Computed values

Cd₂ZnF₆ (P-3m1, #164) was studied in PBEsol, where its G_VRH equals 22.60 GPa, its Young's modulus (Voigt–Reuss–Hill average) equals 63.53 GPa, its elastic stiffness constant C11 equals 133.4 GPa, its elastic stiffness constant C12 equals 94.33 GPa and its elastic stiffness constant C13 equals 102.7 GPa.
Within PBEsol, Ba₂AlNbO₆ (P4/mmm, #123) (in the Ba₂FeNbO₆ lattice) is found to have a G_VRH of 99.31 GPa, a Young's modulus (Voigt–Reuss–Hill average) of 242.6 GPa, an elastic stiffness constant C11 of 309.7 GPa, an elastic stiffness constant C12 of 100.0 GPa and an elastic stiffness constant C13 of 91.99 GPa.
AlIn₃PSb₃ (R3m, #160) was studied in r²SCAN, where its G_VRH equals 26.90 GPa, its Young's modulus (Voigt–Reuss–Hill average) equals 68.75 GPa, its elastic stiffness constant C11 equals 92.80 GPa, its elastic stiffness constant C12 equals 34.70 GPa and its elastic stiffness constant C13 equals 27.69 GPa.
Ta₂WN₃ (P-6, #174) was studied in PET-OMAD-S (machine-learned potential), where its G_VRH equals 164.2 GPa, its Young's modulus (Voigt–Reuss–Hill average) equals 420.7 GPa, its elastic stiffness constant C11 equals 493.1 GPa, its elastic stiffness constant C12 equals 245.3 GPa, its elastic stiffness constant C13 equals 192.3 GPa and its elastic stiffness constant C33 equals 638.5 GPa.
Within PET-OMat-S (machine-learned potential), beta-Sn3N4 (P63/m) is found to have a G_VRH of 29.88 GPa, a Young's modulus (Voigt–Reuss–Hill average) of 82.16 GPa, an elastic stiffness constant C11 of 148.5 GPa, an elastic stiffness constant C12 of 98.60 GPa, an elastic stiffness constant C13 of 64.58 GPa and an elastic stiffness constant C33 of 240.8 GPa. Experiment gives Sn3N4 (γ, spinel, Fd-3m) a shear modulus of 64 GPa (nanoindentation).
Within GFN1-xTB (tight binding), ordered AlP₀.₄As₀.₆ (R3m, #160) is found to have a G_VRH of 31.59 GPa, a Young's modulus (Voigt–Reuss–Hill average) of 82.10 GPa, an elastic stiffness constant C11 of 118.4 GPa, an elastic stiffness constant C12 of 47.09 GPa, an elastic stiffness constant C13 of 39.07 GPa and an elastic stiffness constant C33 of 126.6 GPa.
Within LDA, YSc₂AlN₄ (P2/m, #10) is found to have a G_VRH of 144.9 GPa, a Young's modulus (Voigt–Reuss–Hill average) of 354.3 GPa, a Poisson's ratio from the Hill-averaged bulk and shear moduli of 0.223, a longitudinal sound speed in the polycrystalline material of 9.131 km s⁻¹, an aggregate shear-wave velocity VS of 5.452 km s⁻¹ and a Debye temperature ΘD from the average sound velocity of 804.1 K.
Within PET-MAD-S 1.6 (machine-learned potential), Hg₂Cd₄Se₃Te₃ (P3m1, #156) is found to have a G_VRH of 12.50 GPa, a Young's modulus (Voigt–Reuss–Hill average) of 34.10 GPa, an elastic stiffness constant C11 of 59.14 GPa, an elastic stiffness constant C12 of 35.44 GPa, an elastic stiffness constant C13 of 28.85 GPa and an elastic stiffness constant C33 of 72.23 GPa.
Within PBE+D3, ordered CdS₀.₅Te₀.₅ (P3m1, #156) is found to have a G_VRH of 10.82 GPa, a Young's modulus (Voigt–Reuss–Hill average) of 30.08 GPa, an elastic stiffness constant C11 of 62.64 GPa, an elastic stiffness constant C12 of 39.27 GPa, an elastic stiffness constant C13 of 32.77 GPa and an elastic stiffness constant C33 of 75.54 GPa.
CuAu-ordered GaP₀.₅As₀.₅ was studied in LDA, where its G_VRH equals 50.91 GPa, its Young's modulus (Voigt–Reuss–Hill average) equals 126.4 GPa, its elastic stiffness constant C11 equals 158.7 GPa, its elastic stiffness constant C12 equals 28.33 GPa and its elastic stiffness constant C13 equals 57.47 GPa.
NaLiS (P6₃/mmc, #194) was studied in PBE, where its G_VRH equals 21.86 GPa, its Young's modulus (Voigt–Reuss–Hill average) equals 53.49 GPa, its elastic stiffness constant C11 equals 81.22 GPa, its elastic stiffness constant C12 equals 29.35 GPa and its elastic stiffness constant C13 equals 17.81 GPa.
Au₂Ga₃AlP₆ (Cm, #8) was studied in PET-OMat-S (machine-learned potential), where its G_VRH equals 25.38 GPa, its Young's modulus (Voigt–Reuss–Hill average) equals 68.01 GPa, its Poisson's ratio from the Hill-averaged bulk and shear moduli equals 0.340, its longitudinal sound speed in the polycrystalline material equals 4.405 km s⁻¹, its aggregate shear-wave velocity VS equals 2.170 km s⁻¹ and its Debye temperature ΘD from the average sound velocity equals 263.1 K.